{"formula": "TiCrC2", "sg": "R-3m", "xc": "RPBE", "remark": "doubtful: it includes the strain energy of another functional's geometry", "heat of formation [eV per atom]": -0.38}
{"formula": "IrCoGeSi", "sg": "P21", "xc": "PBE", "heat of formation [eV per atom]": -0.33}
{"formula": "As₄Ta₅", "sg": "I4/m, No. 87", "xc": "r2SCAN+rVV10", "remark": "doubtful: it includes the strain energy of another functional's geometry", "heat of formation [eV per atom]": -0.60}
{"formula": "Li2TaNbS6", "sg": "R3", "xc": "LDA", "remark": "doubtful: it includes the strain energy of another functional's geometry", "heat of formation [eV per atom]": -1.15}